Sc4NiRh2Ag [R-3m] by DFT-r2SCAN → plasma energy 4.83 eV, root-mean-square Fermi velocity 5.08 ×10⁵ m/s, ρλ 11.1 ×10⁻¹⁶ Ω m², minimum unscreened plasma frequency 4.83 eV, ω$_{p}$,max 4.84 eV, resistivity–mean free path product along the best axis 11.1 ×10⁻¹⁶ Ω m²
MgZnGa4 [P-1] by DFT-r2SCAN → plasma energy 4.90 eV, root-mean-square Fermi velocity 8.22 ×10⁵ m/s, ρλ 18.1 ×10⁻¹⁶ Ω m², minimum unscreened plasma frequency 4.14 eV, ω$_{p}$,max 5.65 eV, resistivity–mean free path product along the best axis 14.4 ×10⁻¹⁶ Ω m²
Y2PtCu3 [Pmm2] by DFT-r2SCAN → plasma energy 4.76 eV, root-mean-square Fermi velocity 5.18 ×10⁵ m/s, ρλ 12.3 ×10⁻¹⁶ Ω m², minimum unscreened plasma frequency 3.87 eV, ω$_{p}$,max 5.17 eV, resistivity–mean free path product along the best axis 10.5 ×10⁻¹⁶ Ω m²
AgMnF₅ [No. 15] by r²SCAN+U → plasma energy 1.87 eV, root-mean-square Fermi velocity 3.18 ×10⁵ m/s, ρλ 47.5 ×10⁻¹⁶ Ω m², minimum unscreened plasma frequency 0.89 eV, ω$_{p}$,max 2.53 eV, resistivity–mean free path product along the best axis 24.8 ×10⁻¹⁶ Ω m²
Pd$_{8}$BiAs$_{2}$ [P$\bar{1}$] by DFT-r2SCAN → plasma energy 3.65 eV, root-mean-square Fermi velocity 5.12 ×10⁵ m/s, ρλ 20.0 ×10⁻¹⁶ Ω m², minimum unscreened plasma frequency 3.07 eV, ω$_{p}$,max 4.30 eV, resistivity–mean free path product along the best axis 14.5 ×10⁻¹⁶ Ω m²
Rb$_{2}$LiPdBr$_{6}$ [R$\bar{3}$m] by r²SCAN+rVV10 → plasma energy 1.02 eV, root-mean-square Fermi velocity 2.38 ×10⁵ m/s, ρλ 115 ×10⁻¹⁶ Ω m², minimum unscreened plasma frequency 0.04 eV, ω$_{p}$,max 1.25 eV, resistivity–mean free path product along the best axis 76.5 ×10⁻¹⁶ Ω m²
LaRh$_{2}$GaGe [I4mm] by DFT-r2SCAN → plasma energy 4.31 eV, root-mean-square Fermi velocity 4.96 ×10⁵ m/s, ρλ 15.3 ×10⁻¹⁶ Ω m², minimum unscreened plasma frequency 3.35 eV, ω$_{p}$,max 5.77 eV, resistivity–mean free path product along the best axis 9.08 ×10⁻¹⁶ Ω m²
NiRh$_{4}$Pt$_{7}$ [P$\bar{3}$m1] by DFT-r2SCAN → plasma energy 6.16 eV, root-mean-square Fermi velocity 3.91 ×10⁵ m/s, ρλ 5.91 ×10⁻¹⁶ Ω m², minimum unscreened plasma frequency 4.11 eV, ω$_{p}$,max 6.96 eV, resistivity–mean free path product along the best axis 4.53 ×10⁻¹⁶ Ω m²
TiCuZn [P$\bar{6}$m2] by DFT-r2SCAN → plasma energy 4.28 eV, root-mean-square Fermi velocity 4.04 ×10⁵ m/s, ρλ 11.5 ×10⁻¹⁶ Ω m², minimum unscreened plasma frequency 2.49 eV, ω$_{p}$,max 6.53 eV, resistivity–mean free path product along the best axis 5.24 ×10⁻¹⁶ Ω m²
Hf$_{2}$NbRu$_{5}$B$_{2}$ [P4/mbm] by DFT-r2SCAN → plasma energy 2.76 eV, root-mean-square Fermi velocity 3.68 ×10⁵ m/s, ρλ 25.4 ×10⁻¹⁶ Ω m², minimum unscreened plasma frequency 2.61 eV, ω$_{p}$,max 3.05 eV, resistivity–mean free path product along the best axis 18.5 ×10⁻¹⁶ Ω m²
Ba$_{2}$SrPt [Pnna] by DFT-r2SCAN → plasma energy 1.49 eV, root-mean-square Fermi velocity 3.12 ×10⁵ m/s, ρλ 75.0 ×10⁻¹⁶ Ω m², minimum unscreened plasma frequency 1.32 eV, ω$_{p}$,max 1.77 eV, resistivity–mean free path product along the best axis 51.2 ×10⁻¹⁶ Ω m²
Ti$_{3}$Mn$_{5}$B$_{2}$ [P4/mbm] by DFT-r2SCAN → plasma energy 2.84 eV, root-mean-square Fermi velocity 2.94 ×10⁵ m/s, ρλ 21.2 ×10⁻¹⁶ Ω m², minimum unscreened plasma frequency 1.53 eV, ω$_{p}$,max 4.42 eV, resistivity–mean free path product along the best axis 10.1 ×10⁻¹⁶ Ω m²
HfIrPdIn [F$\bar{4}$3m] by DFT-r2SCAN → plasma energy 5.03 eV, root-mean-square Fermi velocity 5.35 ×10⁵ m/s, ρλ 11.6 ×10⁻¹⁶ Ω m²
Zr$_{5}$NiAs$_{3}$ [P6$_{3}$/mcm] by DFT-r2SCAN → plasma energy 3.34 eV, root-mean-square Fermi velocity 3.38 ×10⁵ m/s, ρλ 16.4 ×10⁻¹⁶ Ω m², minimum unscreened plasma frequency 2.18 eV, ω$_{p}$,max 4.90 eV, resistivity–mean free path product along the best axis 7.97 ×10⁻¹⁶ Ω m²
Mg$_{2}$Rh$_{4}$GaGe [P4/mmm] by DFT-r2SCAN → plasma energy 4.60 eV, root-mean-square Fermi velocity 7.52 ×10⁵ m/s, ρλ 20.1 ×10⁻¹⁶ Ω m², minimum unscreened plasma frequency 4.48 eV, ω$_{p}$,max 4.66 eV, resistivity–mean free path product along the best axis 19.7 ×10⁻¹⁶ Ω m²
ordered Sr$_{0.5}$Ca$_{0.5}$Cu$_{2}$ [Immm] by DFT-r2SCAN → plasma energy 5.27 eV, root-mean-square Fermi velocity 7.69 ×10⁵ m/s, ρλ 14.1 ×10⁻¹⁶ Ω m², minimum unscreened plasma frequency 4.39 eV, ω$_{p}$,max 5.71 eV, resistivity–mean free path product along the best axis 12.1 ×10⁻¹⁶ Ω m²